Calculated properties

ZnAl4S7 (Pmn21) by r²SCAN+rVV10 -> elastic constant (C11) 58.7 GPa, elastic constant (C12) 17.5 GPa, elastic constant (C13) 7.2 GPa, elastic constant (C22) 54.6 GPa, elastic constant (C23) 8.2 GPa, elastic constant (C33) 83.7 GPa
La2MgAu3Ga4 (P-4m2) by r2SCAN meta-GGA -> absorption of a small sphere in water (400 to 700 nm) 19 μm²/μm³, absorption of a small sphere in water (700 to 1350 nm) 6.8 μm²/μm³
RbCN3O6 (P21/c) by r2SCAN meta-GGA -> volume 13.4 Å³ per atom
Ba8Te4Se3S (R-3m) by r²SCAN+rVV10 -> nearest neighbours (Ba–S) 3.29 Å, nearest neighbours (Ba–Se) 3.32 Å, nearest neighbours (Ba–Te) 3.46 Å
Cu5Au5Zn2 (C2/m) by r2SCAN meta-GGA -> plasma frequency 7.06 eV, rms Fermi velocity 10.3 ×10⁵ m/s, resistivity times mean free path 10.7 ×10⁻¹⁶ Ω m², lowest plasma frequency 6.47 eV, highest plasma frequency 7.69 eV, resistivity times mean free path along best axis 9.33 ×10⁻¹⁶ Ω m²
Ca2Y5Fe2 (Cmce) by r2SCAN meta-GGA -> field gradient Vzz (Ca) -1.71 ×10²¹ V/m², field gradient's asymmetry (Ca) 0.16, quadrupole coupling size (Ca) 1.68 MHz, highest NQR line (Ca) 0.360 MHz, field gradient Vzz (Fe) -3.74 ×10²¹ V/m², field gradient's asymmetry (Fe) 0.25
K6Sn3As5 (Pmmn), Mössbauer signal from 119Sn nuclei by r²SCAN+rVV10 -> mean isomer shift against CaSnO3 or SnO2 1.97 mm/s
LaSc2Ag2Sn2 (R-3m) by r2SCAN meta-GGA -> states at the Fermi level per eV per atom of its element (La 5d) 1.05, states at the Fermi level per eV per atom of its element (La 4f) 0.057, states at the Fermi level per eV per atom of its element (Sc 3d) 1.11, states at the Fermi level per eV per atom of its element (Ag 4d) 0.058, states at the Fermi level per eV per atom of its element (Sn 5s) 0.010, states at the Fermi level per eV per atom of its element (Sn 5p) 0.12